Q: What does hybrid DFT (HSE06) give for ZrTiTe3 in P21/m?
A: The density of states within about 0.2 eV of the Fermi level is 0.184 states/eV per atom.

Q: What does PBEsol+U give for antifluorite Li6CoO4?
A: The largest spin moment on one atom is 2.651 μB.

Task: estimate the DFT (r2SCAN) result for Fe at the Al position in cubic TiAl3 (1 out of 24).
Answer: density of states within about 0.4 eV of the Fermi level 0.470 states/eV per atom, spin polarisation near the Fermi level -4.59 % and largest spin moment on one atom 2.467 μB

Task: estimate the DFT (r2SCAN) result for Ta6VMo5C2N6 in #8 (near configuration).
Answer: density of states within about 0.4 eV of the Fermi level 0.431 states/eV per atom

Task: estimate the r²SCAN+SOC result for a neutral vacancy on the Ta sublattice (site 2 of 2) in ZrTa3C4 (zirconium tantalum carbide) in #47 (32 atoms per supercell).
Answer: density of states within about 0.4 eV of the Fermi level 0.240 states/eV per atom

Task: estimate the hybrid DFT (HSE06) result for a (001) slab of Ni5GeAs2 (slab thickness of about 11 Å, indexed in the ordered cell, As atoms nearest the surface replaced with Sb).
Answer: density of states within about 0.2 eV of the Fermi level 0.332 states/eV per atom

Task: estimate the PET-OMAD-S (machine-learned potential) result for a (1 1 0)-oriented surface of La3Au2Si4 (lanthanum gold silicide) in #12 (slab thickness = 7.9 Å).
Answer: surface energy 1.01 J/m2

Task: estimate the hybrid DFT (HSE06) result for the Ag-Al compound Ag3Al5 in #8.
Answer: density of states within about 0.2 eV of the Fermi level 0.190 states/eV per atom

Q: What does hybrid DFT (HSE06) give for a (0001)-oriented surface of Mg-Ga compound Mg2Ga in #194 (slab thickness = 7.2 Å)?
A: The calculated band gap is 0.00 eV.

Q: What does hybrid DFT (HSE06) give for a neutral Te-on-Ga antisite defect in In2GaTe2Se in #107 (30 atoms per supercell)?
A: The density of states within about 0.4 eV of the Fermi level is 0.349 states/eV per atom.

Task: estimate the DFT-PBEsol result for spinel ZnCr2Se4.
Answer: formation energy -0.55 eV/atom

Task: estimate the hybrid DFT (HSE06) result for Cs2OsO4 in I-42m.
Answer: calculated band gap 2.55 eV

Task: estimate the DFT-PBEsol result for the (010) surface of Mg2Cd3STe4 in Cm (4.5 Å film).
Answer: surface energy 0.29 J/m2

Q: What does DFT-PBEsol give for a V4AuAsN2(11-20) slab in #187 (slab thickness = 6.0 Å)?
A: The work function is 4.28 eV.

Task: estimate the PBEsol+DMFT result for a tetragonal Heusler FeRh2Sn(1 0 0) slab (slab thickness = 6.1 Å).
Answer: calculated band gap 0.00 eV

Task: estimate the AM05 result for HfZr3CN3 in #221.
Answer: density of states within about 0.4 eV of the Fermi level 0.306 states/eV per atom